- (100) germanium with a 2×1 dimer reconstruction and every dimer atom singly H-terminated, etch step (*Ge)2(*GeH)Ge(OH) + HF(g) → (*Ge)2GeF(OH) + *GeH2 (HF breaking the Ge-Ge dimer bond), 1.28 nm² cell: transition-state theory on RPBE//r²SCAN+rVV10 (remark: r2SCAN+rVV10 missed its lab check on barriers) log base 10 of the number of barrier crossings per second per open site from the gas at 25 °C and 1 Torr -15.7, log base 10 of the number of barrier crossings per second per open site from the gas at 250 °C and 1 Torr -7.7, log base 10 of the number of barrier crossings per second per open site from the gas at 600 °C and 1 Torr -3.4, log₁₀ of the surface reaction rate constant k (s⁻¹) from the adsorbed state at 25 °C -10.0, log₁₀ of the surface reaction rate constant k (s⁻¹) from the adsorbed state at 250 °C -0.2
- non-crystalline GeO<sub>2</sub>, one H2O molecule, at one cell's bottleneck, in a ring of 11 Ge and 11 O atoms, centred 2.18 Å from the nearest atom of the undisturbed glass, closest contact H to O 1.89 Å: r²SCAN+rVV10 (remark: a learned potential made the glass) jump distance 2.1 Å, largest shift in position of a glass atom from before to after the hop 0.8 Å, E<sub>m</sub> of that single hop from its higher-energy site (coarser settings) 0.44 eV, diffusion barrier of that individual hop from its more stable site, with coarser settings 0.46 eV
- cation-substituted wurtzite AlN with 25 Mg and 25 Zr atoms per 100 cation sites and all dopants in every other cation layer perpendicular to the c axis, stress-free, Al24Mg12Zr12N48 cell, lowest unconstrained path found for polarization reversal in 48 formula units: LDA (remark: not checked against measurements) transition-state energy for polarization switching, relative to the initial polar state 22.4 meV per formula unit
- AlN(0001) carrying 3 F per 4 outermost Al, recoil ejection of AlF2 from the surface, kick along the outward normal to the group AlF2 as a whole with ligands that it shared with its neighbours, which has 3 Al-N and 2 F-Al bonds to the surface and whose Al lies 1.69 Å below the highest atom, 1.00 nm² cell at 0 K, one trajectory after a recoil of 18.94 eV: r²SCAN molecular dynamics net potential-energy increase ΔE<sub>p</sub> after 78.32 fs 11.89 eV, net potential-energy increase ΔE<sub>p</sub> after 100.63 fs 13.74 eV
- bixbyite Y<sub>2</sub>O<sub>3</sub>, Fe substituting for Y (Fe<sub>Y</sub>), charge -1, spin 2, on the Y site with 6 O at a mean 2.28 Å, about Ci symmetry, nucleus: Fe with 6 O at 2.22 to 2.31 Å, part of the defect and with the most spin: DD-PBE0 on HSE06 geometries spin density integrated over the atom's Voronoi cell 3.773 electrons
- α-cristobalite SiO2(101) with 4.9 single silanols per nm², O atom (in C4H12NO3Si; bonded to O and Si) of the adsorbed product of the step O-SiH2(NHtBu)* + O3 → O-SiH(NHtBu)(OOOH)* (earlier: SiH2(NHtBu)2 binds at O-H and loses NHtBu as tBuNH2), coverage 0.61 per nm²: r²SCAN on r²SCAN+rVV10 geometries (remark: the product may have lower forms) O Bader charge (ground state) -0.81 e
- monoclinic ZrO<sub>2</sub> (space group P2<sub>1</sub>/c, monoclinic), F interstitial paired with F substituting for O (F<sub>i</sub>–F<sub>O</sub>), charge -1, spin 1/2, on the O site with 3 Zr at a mean 2.09 Å, about C1 symmetry, nucleus: O with 4 Zr at 2.17 to 2.30 Å, 2.19 Å from the atom with the most spin: DD-PBE0 on HSE06 geometries ¹⁷O isotropic hyperfine coupling constant 2.14 MHz, ¹⁷O anisotropic hfi parameter (A∥ − a)/2 -4.08 MHz, quadrupolar coupling constant χ of oxygen-17 -0.26 MHz, spin density integrated over the atom's Voronoi cell 0.049 electrons
- F_O defect in a-In-Ga-O (In/Ga = 1/1), at an O site originally bonded to Ga at 1.90 Å, Ga at 1.92 Å, In at 2.24 Å, Fermi level at the conduction band minimum, against ½F2 and ½O2: HSE06 (relaxed in HSE06) (remark: a learned potential made the glass; not checked against measurements; one site in one model; may include the glass's own relaxation) ΔE<sub>f</sub> (charge +1) -0.90 eV